transition-state theory on HSE06-D3(BJ)//r2SCAN+rVV10 predicts that the reaction SiH3CH3(g) → SiH3* + CH3* (dissociative adsorption) at the two atoms of one dimer (bare Si and bare Si) on otherwise saturated Cl/Si(001)-(2×1) surface (2.36 nm² cell) (remark: r2SCAN+rVV10 missed its lab check on barriers; a higher saddle may lie on the way) has a log10 of the rate constant of crossing the barrier in s⁻¹ (from the adsorbed state, 800 °C) of 6.2 and a log10 of the rate constant of crossing the barrier in s⁻¹ (from the adsorbed state, 1000 °C) of 7.1.